DFT results

In2Ga3P4Sb (space group Cm), uniaxially strained by -2.4% along [010] by HSE06 -> calculated bandgap energy 1.3 eV
Zr3Nb3Ir2 (space group Pmm2), applied [100]–[001] shear of +1.12% by HSE06 -> calculated bandgap energy 0.0 eV
Sr2Bi2O2Se3 (space group C2/m) by AM05 -> calculated bandgap energy 1.2 eV
TaMo3Rh2Co2 (space group Fmm2) by HSE12s -> calculated bandgap energy 0.0 eV
HfTaS2Se2 (space group P-3m1) by r2SCAN+rVV10 -> calculated bandgap energy 0.0 eV
BaZn2Si (space group P63/mmc), constrained to the BaLi2Si lattice by vdW-DF3-opt2 -> calculated bandgap energy 0.0 eV
O2BrF (space group Cc) by HSE06+D3 -> calculated bandgap energy 4.6 eV
CaK2Se2 (space group P-3m1), ε_biax = +0.8% in the (10-10) plane by LDA -> calculated bandgap energy 2.2 eV
TiCu5 (space group F-43m), +0.5% uniaxial strain along [110] by HISS -> calculated bandgap energy 0.0 eV
CrCo3S4 (space group P-43m) by PBEsol+DMFT -> calculated bandgap energy 0.0 eV
CuSi (space group F-43m) by LDA -> calculated bandgap energy 0.0 eV
Pb2Cd2SnSe5 (space group P-1), at p = 4 GPa by optB88-vdW -> calculated bandgap energy 0.4 eV